Computed values

r²SCAN predicts that PbZrO3 (Amm2) (-1.5% uniaxial strain parallel to [001]) has a hole mass (harmonic mean over directions) of 0.605 m_e, an energy relative to the unstrained cell of 1.506 meV/atom and a uniaxial stress, positive in tension of -2.204 GPa.
GGA-PBEsol gives TiNb (Pmm2) a density of 6.901 g/cm³, a mean distance to the nearest neighbour of 2.780 Å, a lattice constant a of 4.580 Å, a lattice constant b of 4.596 Å, a lattice constant c of 6.436 Å and a mean distance from the Ti site to its 8 nearest neighbours of 2.808 Å.
HSE predicts that a sheet of ScAlCl6 has a computed smallest direct gap of 5.384 eV.
PBEsol+DMFT gives Ca2PtNiO6 (R-3) a largest lasting moment of a d shell in the paramagnet of 0.090 μB and a largest instantaneous moment of a d shell of 1.245 μB.
vdW-DF3-opt1 gives Co6Al5Ga3 (Pm) (Pm order with 42% unlike pairs) (remark: doubtful: it includes the strain energy of another functional's geometry) an energy relative to the Pm order with 75% unlike pairs of 3.046 meV/atom.
optB86b-vdW predicts that Sc3Au2Si4 (C2/m) has a density of states within about 0.2 eV of the Fermi level of 0.426 states/eV per atom.
r²SCAN gives Cu2InAlO4 (P2/m) (biaxially strained by +0.5% in the (100) plane) (remark: doubtful) a hole mass (harmonic mean over directions) of 1.191 m_e.
SOGGA11-X predicts that Cd2Pb2SeTe3 (Fmm2) has a computed band gap of 2.52 eV.
r²SCAN gives Sn3MgS4 (Pm-3m) a bulk modulus of 62 GPa.
GGA-PBEsol predicts that Al2Zr2TeSe (P4mm) (+2% (110) biaxial strain, out-of-plane dimension fixed) has a reflectance at 589 nm of 58.13 %, a refractive index at 589 nm of 2.744, an extinction coefficient at 589 nm of 3.493, a refractive index at 193 nm of 1.007 and an extinction coefficient at 193 nm of 2.420.
r²SCAN gives Ag2TlInS4 (I-4) a lattice constant a of 5.909 Å, a lattice constant c of 11.52 Å, a density of 5.478 g/cm³ and a mean distance to the nearest neighbour of 2.511 Å.
TM predicts that VPtSe2Te2 (P3m1) (remark: doubtful: it includes the strain energy of another functional's geometry) has an energy of formation of -0.41 eV/atom.
mBEEF predicts that double perovskite Ba2FeMoO6 (remark: doubtful: it includes the strain energy of another functional's geometry) has an energy of formation of -2.56 eV/atom.
SCAN+rVV10 predicts that Ti2AuAg (Pmma) has a density of states within about 0.2 eV of the Fermi level of 0.532 states/eV per atom.
EAM (force field) predicts that Mo3Ag4Cu (P2/m) (remark: doubtful: it relaxed to a cell whose proportions differ from the given one's by over 8%; without LO-TO splitting) has a top optical phonon of 202 cm-1.
SevenNet-0 (machine-learned potential) predicts that PbS2 (I4/mcm) has an energy of formation of -0.27 eV/atom.
SevenNet-l3i5 (machine-learned potential) predicts that SrSnP2O8 (C2/m) has a shear modulus (Hill average) of 40.61 GPa, a Young's modulus (Hill average) of 100.9 GPa, a Poisson's ratio (Hill average) of 0.243, a longitudinal speed of sound in a polycrystal of 5.514 km/s, a transverse speed of sound in a polycrystal of 3.214 km/s and an elastic Debye temperature of 440.9 K.
mBEEF predicts that SnPtO4 (Cmmm) has a volume of 11.5 Å³/atom.
HSE predicts that La6GePb2 (Amm2) (remark: doubtful: it includes the strain energy of another functional's geometry) has an energy of formation of -0.67 eV/atom.
GGA-PBEsol predicts that MgLa2SiSe6 (R-3) has a computed smallest direct gap of 0.685 eV.
LDA+U gives C4Cl3CoO4Pb (R3) a mean electron mass of 1.40 m_e.
GGA-PBEsol gives Cd2HgSnTe4 (P1) a hole mass (harmonic mean over directions) of 0.340 m_e.
PET-OMAD-S (machine-learned potential) gives LiAlS2 (I-42d) an energy of formation of -1.28 eV/atom.
GGA-PBEsol predicts that FeCoB2 (P1) has an energy of formation of -0.44 eV/atom.